Calculations on rhombohedral Ni₃Au₂Sn₂ (R-3m, No. 166) with r2SCAN yield a reflectance (450 nm) of 44 %, a reflectance (550 nm) of 47 %, a reflectance (633 nm) of 52 % and a reflectance (650 nm) of 53 %.
With r2SCAN, we obtain for tetragonal La₂FeN₂ (I4/mmm, No. 139) a reflectance (450 nm) of 31 %, a reflectance (550 nm) of 28 %, a reflectance (633 nm) of 26 % and a reflectance (650 nm) of 28 %.
With r2SCAN, we obtain for hexagonal EuNi₅ (P6/mmm, No. 191) a reflectance (450 nm) of 58 %, a reflectance (550 nm) of 61 %, a reflectance (633 nm) of 62 % and a reflectance (650 nm) of 62 %.
With r2SCAN, we obtain for cubic TaBe₂ (Fd-3m, No. 227) a reflectance (450 nm) of 47 %, a reflectance (550 nm) of 45 %, a reflectance (633 nm) of 60 % and a reflectance (650 nm) of 62 %.
With r2SCAN, we obtain for orthorhombic ScFeOs (Imma, No. 74) a reflectance (450 nm) of 55 %, a reflectance (550 nm) of 57 %, a reflectance (633 nm) of 60 % and a reflectance (650 nm) of 61 %.
With r2SCAN, we obtain for CaPt2Si2 (I4/mmm) a reflectance (450 nm) of 38 %, a reflectance (550 nm) of 58 %, a reflectance (633 nm) of 60 % and a reflectance (650 nm) of 61 %.
Calculations on tetragonal La₂Ir₃PdGa₄ (P-4m2, No. 115) with r2SCAN yield a reflectance (450 nm) of 53 %, a reflectance (550 nm) of 53 %, a reflectance (633 nm) of 49 % and a reflectance (650 nm) of 51 %.
Calculations on monoclinic ScZrNiSi₂ (C2/m, No. 12) with r2SCAN yield a reflectance (450 nm) of 42 %, a reflectance (550 nm) of 48 %, a reflectance (633 nm) of 49 % and a reflectance (650 nm) of 49 %.
Calculations on orthorhombic Ta₃Ru₄Ge (Pmmm, No. 47) with r2SCAN yield a reflectance (450 nm) of 56 %, a reflectance (550 nm) of 55 %, a reflectance (633 nm) of 52 % and a reflectance (650 nm) of 52 %.
With r2SCAN, we obtain for tetragonal Ru₂AuZn₉ (P4/mmm, No. 123) a reflectance (450 nm) of 50 %, a reflectance (550 nm) of 56 %, a reflectance (633 nm) of 62 % and a reflectance (650 nm) of 63 %.
Calculations on tetragonal Ca₅InGa₂ (I4/mcm, No. 140) with r2SCAN yield a reflectance (450 nm) of 63 %, a reflectance (550 nm) of 62 %, a reflectance (633 nm) of 57 % and a reflectance (650 nm) of 57 %.
With r2SCAN, we obtain for tetragonal LaTiAsO (P4/nmm, No. 129) a reflectance (450 nm) of 32 %, a reflectance (550 nm) of 27 %, a reflectance (633 nm) of 21 % and a reflectance (650 nm) of 22 %.
Calculations on cubic BaLaB₁₂ (Fm-3m, No. 225) with r2SCAN yield a reflectance (450 nm) of 28 %, a reflectance (550 nm) of 28 %, a reflectance (633 nm) of 20 % and a reflectance (650 nm) of 18 %.
With r2SCAN, we obtain for tetragonal Pd₅Pt₄Al₄ (I4/m, No. 87) a reflectance (450 nm) of 52 %, a reflectance (550 nm) of 58 %, a reflectance (633 nm) of 62 % and a reflectance (650 nm) of 62 %.
With r2SCAN, we obtain for Sr3Mg2Sn4 (C2/m) a reflectance (450 nm) of 53 %, a reflectance (550 nm) of 51 %, a reflectance (633 nm) of 50 % and a reflectance (650 nm) of 49 %.
With r2SCAN, we obtain for NdMg12 (I4/mmm) a reflectance (450 nm) of 81 %, a reflectance (550 nm) of 78 %, a reflectance (633 nm) of 79 % and a reflectance (650 nm) of 78 %.
With r2SCAN, we obtain for Ti2TaPb (P4/mmm) a reflectance (450 nm) of 54 %, a reflectance (550 nm) of 50 %, a reflectance (633 nm) of 49 % and a reflectance (650 nm) of 50 %.
Calculations on tetragonal Pd₃CuZn₁₂ (P4/mmm, No. 123) with r2SCAN yield a reflectance (450 nm) of 61 %, a reflectance (550 nm) of 67 %, a reflectance (633 nm) of 69 % and a reflectance (650 nm) of 70 %.
Calculations on tetragonal dimanganese antimonide (P4/nmm, No. 129) with r2SCAN yield a reflectance (450 nm) of 43 %, a reflectance (550 nm) of 46 %, a reflectance (633 nm) of 46 % and a reflectance (650 nm) of 46 %.
Calculations on tetragonal LaAg₂SnGe (I4mm, No. 107) with r2SCAN yield a reflectance (450 nm) of 51 %, a reflectance (550 nm) of 51 %, a reflectance (633 nm) of 48 % and a reflectance (650 nm) of 48 %.
Calculations on orthorhombic Zr₂TiRh₂In₃ (Amm2, No. 38) with r2SCAN yield a reflectance (450 nm) of 53 %, a reflectance (550 nm) of 55 %, a reflectance (633 nm) of 58 % and a reflectance (650 nm) of 59 %.
With r2SCAN, we obtain for BaNi2Bi2 (I4/mmm) a reflectance (450 nm) of 33 %, a reflectance (550 nm) of 37 %, a reflectance (633 nm) of 44 % and a reflectance (650 nm) of 45 %.
Calculations on tetragonal LaZrPd₂ (P4/mmm, No. 123) with r2SCAN yield a reflectance (450 nm) of 43 %, a reflectance (550 nm) of 49 %, a reflectance (633 nm) of 50 % and a reflectance (650 nm) of 50 %.
With r2SCAN, we obtain for monoclinic Y₂IrAl (P2₁/m, No. 11) a reflectance (450 nm) of 42 %, a reflectance (550 nm) of 50 %, a reflectance (633 nm) of 59 % and a reflectance (650 nm) of 60 %.
Calculations on orthorhombic Pd₃B (Pnma, No. 62) with r2SCAN yield a reflectance (450 nm) of 53 %, a reflectance (550 nm) of 58 %, a reflectance (633 nm) of 62 % and a reflectance (650 nm) of 63 %.
With r2SCAN, we obtain for hexagonal Mg₅Rh₂ (P6₃/mmc, No. 194) a reflectance (450 nm) of 54 %, a reflectance (550 nm) of 59 %, a reflectance (633 nm) of 61 % and a reflectance (650 nm) of 61 %.
Calculations on rhombohedral La₈As₃Te₄Se (R-3m, No. 166) with r2SCAN+rVV10 yield a reflectance (450 nm) of 26 %, a reflectance (550 nm) of 24 %, a reflectance (633 nm) of 16 % and a reflectance (650 nm) of 14 %.
With r2SCAN, we obtain for Zr3GeC2 (P63/mmc) a reflectance (450 nm) of 44 %, a reflectance (550 nm) of 53 %, a reflectance (633 nm) of 55 % and a reflectance (650 nm) of 55 %.
Calculations on tetragonal Ca₅Au₂Ge (I4/mcm, No. 140) with r2SCAN yield a reflectance (450 nm) of 49 %, a reflectance (550 nm) of 54 %, a reflectance (633 nm) of 55 % and a reflectance (650 nm) of 54 %.
With r2SCAN, we obtain for LaFeGe3 (I4mm) a reflectance (450 nm) of 53 %, a reflectance (550 nm) of 55 %, a reflectance (633 nm) of 53 % and a reflectance (650 nm) of 53 %.
With r2SCAN, we obtain for hexagonal Pt₂Zn₃Ge₂ (P6₃/mmc, No. 194) a reflectance (450 nm) of 62 %, a reflectance (550 nm) of 59 %, a reflectance (633 nm) of 60 % and a reflectance (650 nm) of 60 %.
Calculations on Y2GaP (Cmcm) with r2SCAN yield a reflectance (450 nm) of 39 %, a reflectance (550 nm) of 40 %, a reflectance (633 nm) of 39 % and a reflectance (650 nm) of 38 %.